DFT results

Calculations on SrTeO4 (space group R-3m) with B1WC yield a computed bandgap of 1.38 eV.
With PBEsol, we obtain for magnesium telluride (MgTe) (space group Fm-3m) a computed bandgap of 0.43 eV. As measured, MgTe (zincblende, F-43m) has a band gap of 3.4 eV (direct, low temperature).
With LDA, we obtain for elemental sulfur (S) (space group C2221) (remark: doubtful: it relaxed to a cell whose proportions differ from the given one's by over 8%) a computed bandgap of 1.73 eV. Experimentally, S (Fddd) has a band gap of 2.5 eV.
Calculations on BaMn2Sn2 (space group I4/mmm) (+1.5% shear strain between [100] and [001]) with HISS yield a computed bandgap of 0.00 eV.
Calculations on Hg7S4Se3 (space group R3m) with PBEsol yield a computed bandgap of 0.00 eV.
With PBEsol, we obtain for Ti3Mo5 (space group P-4m2) a computed bandgap of 0.00 eV.
With TASK, we obtain for In4PAsSb2 (space group R3m) a computed bandgap of 0.00 eV.
Calculations on cubic perovskite SnHfO3 with RS-DDH yield a computed bandgap of 2.72 eV.
With HSE06, we obtain for YHfSbO6 (space group P312) a computed bandgap of 5.11 eV.
Calculations on Mg2Ag2Ga2SeS5 (space group P1) with HSE06 yield a computed bandgap of 2.00 eV.
With r2SCAN, we obtain for BeMgSe2 (space group P-4m2) a computed bandgap of 3.31 eV.
With MGGAC, we obtain for WOF3 (space group Cmcm) a computed bandgap of 0.00 eV.